* NbMo (space group Cmmm): PET-OMAD-S (machine-learned potential) atomic volume 16.3 Å³ per atom